Relaxed structures from a DFT study of Ga on As's site at the As core of the perfect 60° dislocation in GaAs (F-43m)

They can include metastable forms and reference structures, such as a clean host or a free molecule. Learned potentials proposed many of the starting structures, and made any amorphous part.

The defect in the dipole's cell (As287Ga289, charge -2), relaxed in r2SCAN:
576
Lattice="18.9511 -19.7375 -0.8986 22.6495 19.7375 0.508 0 0 16.0337" pbc="T T T"
As 24.818 -0.431 -0.219
As 23.012 -3.707 0.021
Ga 18.324 -2.882 0.017
Ga 25.318 -2.867 0.019
Ga 23.178 -6.169 0.147
As 16.085 -3.75 0.108
As 20.667 -16.866 0.201
Ga 23.054 -16.039 0.209
As 23.202 -13.564 0.233
Ga 25.56 -12.753 0.25
As 25.608 -10.262 0.231
Ga 20.931 -9.454 0.222
As 20.872 -6.993 0.168
As 27.958 -6.91 0.21
Ga 16.258 -6.193 0.23
As 30.342 -3.428 0.185
Ga 16.136 -16.042 0.258
As 16.284 -13.586 0.319
Ga 18.589 -12.746 0.26
As 18.627 -10.288 0.265
Ga 27.954 -9.426 0.274
Ga 30.301 -5.979 0.278
Ga 14.067 -9.484 0.382
As 14.004 -7.061 0.393
Ga 11.593 -3.097 0.41
As 11.003 -0.723 0.402
As 11.785 -10.299 0.502
Ga 32.884 -2.734 0.489
Ga 9.478 -6.458 0.567
As 40.439 -0.442 0.649
As 7.154 -7.083 0.704
As 9.445 -4.103 0.679
As 33.524 -0.318 0.716
Ga 35.931 0.437 0.671
As 36.474 2.862 0.826
Ga 5.161 -2.878 0.872
As 5.629 -0.45 1.041
Ga 1.212 0.434 1.038
Ga 32.14 3.959 1.002
Ga 34.448 7.033 0.953
As 8.817 2.772 1.115
As 32.134 6.349 1.055
Ga 8.005 0.341 1.171
As 29.901 3.11 1.159
Ga 27.559 7.066 1.244
Ga 29.807 10.256 1.151
Ga 11.331 3.474 1.297
As 11.318 6.023 1.266
Ga 13.653 6.934 1.341
As 13.66 9.455 1.281
As 27.514 9.481 1.253
Ga 22.973 10.276 1.348
Ga 25.327 13.582 1.333
Ga 25.447 3.735 1.415
As 18.406 6.151 1.415
As 25.311 6.179 1.354
Ga 20.711 6.979 1.407
As 20.669 9.44 1.376
Ga 16.004 10.276 1.352
As 23.024 12.731 1.373
As 16.065 12.762 1.353
Ga 18.425 13.557 1.392
As 18.625 16.019 1.449
As 25.493 16.029 1.406
As 16.254 2.835 1.482
As 23.209 2.857 1.512
Ga 18.554 3.685 1.503
Ga 20.999 16.861 1.456
As 14.426 -0.529 1.644
Ga 16.665 0.385 1.701
Ga 23.615 0.418 1.743
As 21.359 -0.441 1.765
As 28.273 -0.354 1.781
As 19.513 -3.717 2.039
Ga 21.789 -2.881 1.996
Ga 30.282 0.888 2.037
As 26.603 -3.65 2.066
Ga 14.903 -2.932 2.094
Ga 28.952 -2.761 2.122
As 17.216 -16.887 2.248
Ga 19.556 -16.031 2.214
Ga 22.052 -12.738 2.236
As 22.097 -10.27 2.228
Ga 24.425 -9.447 2.227
As 17.416 -7.015 2.231
As 24.387 -6.971 2.166
Ga 19.694 -6.172 2.165
Ga 26.714 -6.128 2.19
As 19.721 -13.569 2.256
Ga 15.186 -12.736 2.337
As 29.122 -10.296 2.299
Ga 17.484 -9.462 2.274
As 31.478 -6.874 2.313
As 15.201 -10.301 2.369
Ga 12.853 -6.259 2.412
As 12.718 -3.845 2.418
Ga 10.641 -9.525 2.533
Ga 33.858 -6.115 2.453
As 34.022 -3.635 2.5
As 10.602 -7.13 2.586
Ga 36.459 -2.863 2.561
Ga 6.083 -6.202 2.729
Ga 8.51 -3.022 2.666
Ga 9.495 -0.801 2.697
As 36.99 -0.435 2.666
Ga 39.369 0.415 2.664
As 6.213 -3.786 2.818
Ga 32.576 0.716 2.761
Ga 35.468 3.777 2.852
As 35.545 6.201 2.935
As 2.276 -0.423 3.037
As 33.175 3.075 2.974
Ga 4.669 0.402 3.097
As 5.245 2.846 3.103
Ga 7.701 3.651 3.131
Ga 30.997 7.109 3.084
As 30.966 9.509 3.137
Ga 28.767 3.904 3.179
As 7.768 6.14 3.163
As 28.716 6.312 3.233
Ga 10.145 6.918 3.245
As 12.68 2.731 3.341
As 24.114 9.451 3.344
Ga 12.493 10.336 3.265
Ga 26.395 10.304 3.273
As 26.432 12.735 3.314
As 26.6 2.912 3.425
Ga 14.992 3.648 3.442
As 14.887 6.136 3.368
As 21.883 6.158 3.417
Ga 17.211 6.973 3.405
Ga 24.162 7.003 3.362
As 17.184 9.449 3.365
Ga 19.512 10.265 3.38
As 19.573 12.729 3.394
Ga 21.902 13.563 3.388
As 22.098 16.019 3.45
Ga 24.434 16.885 3.429
As 19.766 2.858 3.533
Ga 22.04 3.702 3.501
Ga 13.201 0.268 3.583
Ga 20.158 0.41 3.73
Ga 27.044 0.495 3.734
As 17.9 -0.442 3.75
As 24.818 -0.429 3.789
As 23.011 -3.705 4.029
Ga 18.326 -2.879 4.022
Ga 25.318 -2.866 4.027
As 16.089 -3.754 4.108
As 20.67 -16.867 4.207
Ga 23.058 -16.035 4.199
As 23.202 -13.562 4.239
As 25.609 -10.264 4.243
Ga 20.931 -9.454 4.23
As 20.872 -6.992 4.176
As 27.957 -6.909 4.22
Ga 16.26 -6.195 4.235
Ga 23.178 -6.167 4.155
As 30.341 -3.428 4.194
Ga 16.135 -16.041 4.265
As 16.285 -13.585 4.326
Ga 25.562 -12.755 4.263
Ga 18.589 -12.744 4.267
As 18.626 -10.287 4.272
Ga 27.954 -9.425 4.286
Ga 30.301 -5.978 4.288
Ga 14.069 -9.484 4.387
As 14.005 -7.063 4.393
As 11.188 -0.64 4.444
As 11.787 -10.299 4.511
Ga 11.619 -3.012 4.465
Ga 32.883 -2.734 4.498
Ga 9.467 -6.339 4.618
As 7.162 -7.05 4.716
As 9.431 -3.959 4.699
As 40.441 -0.439 4.66
As 33.523 -0.318 4.725
Ga 35.93 0.438 4.68
Ga 5.187 -2.856 4.829
Ga 8.523 0.368 4.829
As 36.474 2.862 4.835
As 5.871 -0.498 4.997
Ga 1.214 0.431 5.046
Ga 32.138 3.959 5.012
Ga 34.447 7.033 4.961
As 8.924 2.829 5.142
As 32.133 6.349 5.064
As 29.899 3.111 5.169
Ga 29.817 10.283 5.163
Ga 11.387 3.525 5.294
As 11.344 6.059 5.271
Ga 13.669 6.958 5.347
Ga 27.563 7.079 5.254
As 13.669 9.471 5.291
As 27.524 9.497 5.263
Ga 25.335 13.583 5.332
Ga 25.449 3.741 5.424
As 18.409 6.157 5.424
As 25.315 6.187 5.363
Ga 20.714 6.984 5.416
As 20.672 9.443 5.385
Ga 16.011 10.286 5.36
Ga 22.975 10.279 5.356
As 23.03 12.732 5.38
As 16.07 12.769 5.362
Ga 18.429 13.561 5.401
As 25.519 16.025 5.403
As 16.262 2.841 5.491
As 23.212 2.861 5.521
Ga 18.558 3.692 5.513
As 18.629 16.022 5.458
Ga 21.003 16.863 5.465
As 14.509 -0.528 5.639
Ga 16.719 0.397 5.733
As 21.36 -0.437 5.777
As 28.271 -0.353 5.79
Ga 23.616 0.421 5.753
As 19.514 -3.716 6.046
Ga 21.79 -2.878 6.005
Ga 30.281 0.888 6.046
As 26.602 -3.649 6.075
Ga 14.931 -2.931 6.104
Ga 28.951 -2.761 6.13
Ga 19.556 -16.029 6.215
Ga 22.051 -12.738 6.243
As 22.097 -10.269 6.236
Ga 24.425 -9.446 6.236
As 17.417 -7.014 6.239
As 24.387 -6.97 6.175
Ga 19.695 -6.171 6.172
Ga 26.714 -6.127 6.2
As 17.217 -16.887 6.255
As 19.72 -13.567 6.263
Ga 15.186 -12.735 6.345
As 29.122 -10.301 6.311
Ga 17.484 -9.461 6.282
As 31.477 -6.876 6.323
As 15.201 -10.3 6.376
Ga 12.872 -6.276 6.423
As 12.754 -3.869 6.419
Ga 10.64 -9.52 6.535
Ga 33.856 -6.116 6.462
As 34.021 -3.636 6.509
As 10.611 -7.123 6.587
Ga 36.457 -2.864 6.568
Ga 6.081 -6.196 6.745
As 36.988 -0.436 6.674
Ga 39.366 0.416 6.671
As 6.164 -3.768 6.83
Ga 8.465 -3.05 6.757
Ga 32.575 0.716 6.77
Ga 35.468 3.777 6.86
As 35.545 6.201 6.942
As 2.327 -0.427 7.02
Ga 4.751 0.389 6.979
As 33.175 3.074 6.982
As 9.088 -0.679 7.053
As 5.25 2.841 7.086
Ga 7.691 3.626 7.13
Ga 30.998 7.112 7.092
As 30.967 9.513 7.144
Ga 28.767 3.907 7.188
As 7.773 6.124 7.172
As 28.717 6.315 7.242
As 12.676 2.716 7.334
Ga 10.148 6.91 7.253
Ga 12.491 10.334 7.275
Ga 26.398 10.311 7.283
As 26.431 12.744 7.324
As 26.601 2.914 7.434
As 14.884 6.129 7.374
As 21.886 6.161 7.426
Ga 17.208 6.97 7.415
Ga 24.165 7.008 7.371
As 17.183 9.447 7.373
As 24.117 9.456 7.353
Ga 19.512 10.265 7.389
As 19.576 12.729 7.402
Ga 21.906 13.564 7.393
Ga 24.453 16.886 7.419
Ga 13.138 0.237 7.48
As 19.769 2.86 7.543
Ga 14.99 3.639 7.451
Ga 22.042 3.705 7.51
As 22.111 16.02 7.454
Ga 27.043 0.496 7.743
As 17.92 -0.443 7.778
As 24.816 -0.427 7.801
Ga 20.172 0.415 7.752
As 23.011 -3.702 8.038
Ga 18.336 -2.882 8.035
Ga 25.318 -2.864 8.036
As 16.101 -3.755 8.123
As 20.671 -16.868 8.206
Ga 23.058 -16.045 8.192
As 23.204 -13.569 8.241
Ga 20.93 -9.452 8.238
As 20.872 -6.99 8.184
As 27.957 -6.911 8.229
Ga 16.267 -6.195 8.247
Ga 23.177 -6.164 8.162
As 30.34 -3.429 8.202
Ga 16.136 -16.04 8.271
As 16.285 -13.585 8.333
Ga 25.563 -12.76 8.266
Ga 18.588 -12.743 8.274
As 18.627 -10.286 8.28
As 25.609 -10.267 8.25
Ga 27.954 -9.428 8.295
Ga 30.299 -5.979 8.297
Ga 14.073 -9.489 8.399
As 14.015 -7.069 8.408
Ga 11.644 -3.03 8.434
As 11.13 -0.662 8.422
As 11.788 -10.296 8.514
Ga 32.881 -2.734 8.507
Ga 9.472 -6.36 8.616
As 7.162 -7.051 8.726
As 9.458 -3.976 8.724
As 40.452 -0.442 8.657
As 33.522 -0.319 8.732
Ga 35.928 0.436 8.686
As 36.476 2.859 8.84
Ga 5.181 -2.862 8.864
Ga 1.235 0.43 9.024
Ga 32.139 3.96 9.019
Ga 34.448 7.035 8.967
As 5.728 -0.445 9.054
Ga 8.157 0.327 9.056
As 32.134 6.351 9.071
As 8.836 2.747 9.154
As 29.9 3.112 9.176
Ga 29.817 10.28 9.171
Ga 11.359 3.451 9.297
As 11.319 6.007 9.278
Ga 27.564 7.079 9.263
As 13.658 9.45 9.299
As 27.524 9.497 9.272
Ga 25.335 13.59 9.344
Ga 25.449 3.741 9.433
As 18.407 6.152 9.433
As 25.316 6.187 9.372
Ga 13.652 6.928 9.353
Ga 20.712 6.982 9.425
As 20.672 9.443 9.393
Ga 16.003 10.274 9.368
Ga 22.976 10.281 9.365
As 23.03 12.736 9.389
As 16.065 12.76 9.37
Ga 18.426 13.556 9.408
As 25.509 16.039 9.418
As 16.253 2.835 9.5
As 23.212 2.862 9.53
Ga 18.553 3.686 9.522
As 18.628 16.018 9.464
Ga 21.004 16.862 9.466
As 14.442 -0.54 9.616
Ga 16.67 0.385 9.723
As 21.362 -0.438 9.797
As 28.273 -0.354 9.797
Ga 23.617 0.422 9.768
Ga 21.793 -2.879 10.017
Ga 30.282 0.887 10.049
As 19.518 -3.716 10.06
As 26.602 -3.649 10.083
Ga 14.927 -2.927 10.109
Ga 28.951 -2.761 10.138
Ga 19.556 -16.031 10.219
Ga 22.05 -12.741 10.246
As 22.096 -10.271 10.242
Ga 24.422 -9.442 10.24
As 24.385 -6.968 10.181
Ga 19.698 -6.172 10.184
Ga 26.713 -6.127 10.207
As 17.217 -16.888 10.26
As 19.719 -13.569 10.269
As 29.12 -10.314 10.317
Ga 17.487 -9.462 10.292
As 17.42 -7.014 10.252
As 31.476 -6.883 10.33
Ga 15.189 -12.74 10.354
As 15.206 -10.305 10.385
Ga 12.869 -6.272 10.426
As 12.747 -3.861 10.419
Ga 10.641 -9.525 10.539
Ga 33.854 -6.12 10.469
As 34.021 -3.639 10.515
As 10.61 -7.126 10.592
Ga 36.457 -2.866 10.574
As 36.99 -0.437 10.678
Ga 39.369 0.414 10.668
Ga 6.077 -6.208 10.755
Ga 8.463 -3.096 10.781
Ga 32.575 0.715 10.777
As 6.159 -3.778 10.852
Ga 35.47 3.772 10.865
As 35.549 6.194 10.944
As 2.279 -0.42 11.039
As 33.177 3.073 10.989
As 9.049 -0.728 11.104
Ga 4.661 0.428 11.056
As 5.219 2.858 11.11
Ga 30.999 7.11 11.099
Ga 7.665 3.618 11.151
Ga 28.767 3.906 11.196
As 7.764 6.115 11.179
As 28.717 6.314 11.25
As 30.967 9.511 11.152
Ga 10.141 6.892 11.261
Ga 12.488 10.325 11.283
Ga 26.395 10.307 11.291
As 26.426 12.741 11.334
As 12.664 2.701 11.351
As 26.602 2.913 11.442
As 14.876 6.121 11.383
As 21.882 6.157 11.434
Ga 17.203 6.964 11.422
Ga 24.162 7.005 11.379
As 17.179 9.441 11.381
As 24.114 9.454 11.362
Ga 19.508 10.261 11.397
As 19.572 12.726 11.41
Ga 21.901 13.562 11.402
Ga 24.435 16.886 11.436
Ga 13.139 0.229 11.508
Ga 14.98 3.633 11.459
Ga 22.037 3.701 11.519
As 22.098 16.019 11.463
As 19.762 2.857 11.552
As 17.878 -0.445 11.78
As 24.821 -0.429 11.81
Ga 20.142 0.409 11.758
Ga 27.047 0.495 11.751
As 23.013 -3.705 12.049
Ga 18.327 -2.88 12.042
Ga 25.319 -2.866 12.046
As 16.09 -3.75 12.133
As 20.658 -16.865 12.22
Ga 23.039 -16.028 12.219
Ga 20.931 -9.456 12.247
As 20.873 -6.994 12.195
As 27.957 -6.912 12.235
Ga 23.178 -6.167 12.172
As 30.341 -3.43 12.209
Ga 16.139 -16.043 12.281
As 16.286 -13.587 12.344
As 23.197 -13.558 12.252
Ga 18.59 -12.746 12.284
Ga 25.556 -12.748 12.269
As 18.627 -10.289 12.29
As 25.606 -10.259 12.252
Ga 27.954 -9.43 12.3
Ga 16.263 -6.193 12.255
Ga 30.3 -5.981 12.303
Ga 14.074 -9.491 12.404
As 14.013 -7.069 12.41
Ga 11.635 -3.034 12.442
As 11.12 -0.661 12.443
As 11.794 -10.314 12.509
Ga 32.884 -2.735 12.513
Ga 9.472 -6.381 12.625
As 7.159 -7.059 12.735
As 9.46 -3.999 12.744
As 40.431 -0.441 12.667
As 33.525 -0.319 12.739
Ga 35.933 0.437 12.694
Ga 5.164 -2.865 12.883
As 36.477 2.861 12.85
Ga 1.197 0.437 13.046
Ga 32.14 3.957 13.026
Ga 34.452 7.021 12.968
As 5.696 -0.447 13.072
Ga 8.127 0.311 13.089
As 32.135 6.346 13.077
As 8.817 2.734 13.166
As 29.901 3.108 13.183
Ga 29.816 10.273 13.179
Ga 11.34 3.437 13.311
As 11.314 5.998 13.29
Ga 27.562 7.075 13.27
As 13.656 9.444 13.308
As 27.522 9.493 13.28
Ga 25.449 3.738 13.44
As 18.401 6.147 13.441
As 25.314 6.184 13.379
Ga 13.647 6.921 13.364
Ga 20.708 6.978 13.433
As 20.667 9.439 13.401
Ga 16 10.27 13.377
Ga 22.972 10.277 13.373
As 23.025 12.733 13.397
As 16.063 12.757 13.378
Ga 18.423 13.554 13.417
Ga 25.33 13.585 13.355
As 25.497 16.035 13.428
As 16.242 2.831 13.509
As 23.211 2.859 13.537
Ga 18.546 3.68 13.531
As 18.623 16.017 13.473
Ga 20.997 16.86 13.478
As 14.386 -0.535 13.675
Ga 16.635 0.379 13.739
As 21.357 -0.441 13.795
As 28.274 -0.355 13.806
Ga 23.613 0.42 13.77
Ga 21.788 -2.881 14.024
As 19.512 -3.717 14.067
As 26.604 -3.651 14.091
Ga 14.918 -2.925 14.123
Ga 28.953 -2.762 14.146
Ga 30.284 0.886 14.06
Ga 19.555 -16.031 14.239
As 24.387 -6.971 14.191
Ga 19.695 -6.173 14.191
Ga 26.715 -6.129 14.215
As 17.216 -16.888 14.273
As 19.72 -13.569 14.281
Ga 22.051 -12.74 14.263
As 22.097 -10.271 14.254
As 29.12 -10.307 14.324
Ga 17.484 -9.462 14.3
Ga 24.424 -9.446 14.25
As 17.416 -7.014 14.26
As 31.477 -6.88 14.337
Ga 15.187 -12.737 14.363
As 15.201 -10.301 14.396
Ga 12.868 -6.282 14.431
As 12.743 -3.869 14.423
Ga 10.649 -9.562 14.535
Ga 33.855 -6.119 14.477
As 34.021 -3.638 14.524
As 10.625 -7.175 14.577
Ga 36.456 -2.865 14.585
As 36.988 -0.437 14.69
Ga 39.367 0.415 14.687
Ga 6.069 -6.221 14.765
Ga 8.442 -3.125 14.794
Ga 32.579 0.716 14.785
As 6.138 -3.794 14.862
Ga 35.469 3.777 14.876
As 2.255 -0.42 15.044
As 33.177 3.075 14.998
As 35.545 6.201 14.959
Ga 4.626 0.436 15.067
As 5.216 2.863 15.119
Ga 30.996 7.101 15.106
As 8.897 -0.738 15.16
Ga 7.659 3.649 15.157
Ga 28.766 3.9 15.203
As 7.759 6.139 15.176
As 30.967 9.5 15.158
As 28.715 6.307 15.257
Ga 10.139 6.901 15.268
Ga 12.489 10.329 15.29
Ga 26.391 10.301 15.299
As 26.418 12.733 15.343
As 12.647 2.706 15.378
As 26.6 2.91 15.45
As 14.873 6.117 15.394
As 21.881 6.155 15.441
Ga 17.201 6.961 15.431
Ga 24.16 7.001 15.387
As 17.178 9.439 15.39
As 24.11 9.45 15.369
Ga 19.507 10.259 15.406
As 19.57 12.724 15.418
Ga 21.899 13.56 15.412
Ga 14.977 3.627 15.473
Ga 22.038 3.699 15.525
As 22.095 16.017 15.472
Ga 24.431 16.884 15.45
Ga 13.104 0.247 15.611
As 19.763 2.855 15.558
As 17.888 -0.447 15.776
Ga 20.149 0.408 15.758
Ga 27.044 0.493 15.758
